DFT results

Formula & Space group & System & Theory & Remark & Result \\
\hline
amorphous Ga-Zn-O with Ga:Zn = 5:1 & - & O atom (bonded to 3 Ga; 2.90 Å from the defect) at an O vacancy holding one H (charge -1; as H on metal; the missing O was bonded to 3 Ga; nearest metals Ga at 1.8 Å, Ga at 1.8 Å, Ga at 1.9 Å, Zn at 3.6 Å and Ga at 3.6 Å) & r²SCAN & such values missed their lab check; a learned potential made the glass; metals trap two of the electrons & ¹⁷O QCC (C_Q) 6.27 MHz; asymmetry ηQ of the quadrupole coupling tensor 0.46 \\
Sn-doped layered hexagonal ZnO with charge-compensating cation vacancies (Sn on 4.17%, vacancies on 4.17% of cation sites), layers held flat & - & 0 GPa, Zn44Sn2O48 quasirandom supercell, single configuration & r²SCAN+rVV10 & - & effective CN of Zn 4.3; mean Zn bond length 2.015 Å; effective CN of Sn 4.9; mean Sn bond length 2.012 Å; effective CN of O 4.2; mean O bond length 2.015 Å \\
NiSi & Pnma & Pt-N pair (Pt on Ni's site and N off-centre on a vacant Ni site), MnP type structure, 96-site supercell, 3.45 Å apart, on lattice sites 3.34 Å apart, sharing 1 host neighbour, N beside 3 Si and 1 Ni & r²SCAN & - & shortest N-Si interatomic distance 1.80 Å; displacement of N from the ideal lattice site 1.03 Å \\
bare Al(111) substrate & - & ordered monolayer of the carboxylic acid C13H26O2 (R-COOH → RCOO* + ½ H2, R = dodecyl), surface density 3.63 molecules per nm², 1 in each cell & optB88-vdW on rev-vdW-DF2 geometries & not checked against measurements; a thicker slab binds a little more weakly & ΔE_rxn per molecule (vs uncoated surface + gas, negative if favourable) -3.25 eV \\
free-standing brookite TiO2 nanosheet with (210) faces and 4 cation layers & - & indexed with a = 9.2 Å, b = 5.4 Å, c = 5.1 Å, coverage of 4 HF per 73 Å² on each surface & one-shot HSE06 on r²SCAN+rVV10 orbitals and geometries & this method missed its lab check; sensitive to the arrangement of H; the k-mesh can miss a band edge & mean bulk-based ionization potential (IP) of the top and bottom surfaces 8.44 eV \\
one H atom on free-standing monolayer h-BN with a four-atom hole (one N and its three neighbours) & - & where it lands & RPBE-D3(0) on r²SCAN+rVV10 geometries & bonds of the sheet break open & magnetic moment from the integrated net spin density 1 μB \\
gas-phase dissociative ionization e⁻ + Cu(nacnac)(N2) → Cu(nacnac)⁺ + N2 + 2 e⁻ & - & nacnac: N,N'-dimethyl-2,4-pentanediiminato & B2GP-PLYP-D3(BJ)//ωB97X-D3(BJ) & not checked against measurements; spin-contaminated & thermochemical reaction threshold ΔE(0 K) 7.50 eV \\
3C-silicon carbide & - & Cr_{Si} center, 3C polytype, charge +1, spin 1/2, about D2d symmetry, nucleus: C with 4 Si at 1.88 to 1.89 Å, 3.62 Å from the atom with the most spin, mean of 8 alike & r²SCAN on HSE06 geometries & in a test radical the isotropic part was over 25% off the all-electron value & isotropic ¹³C hyperfine coupling constant 0.56 MHz; axial component b of the carbon-13 hyperfine tensor (A∥ = a + 2b) 0.42 MHz \\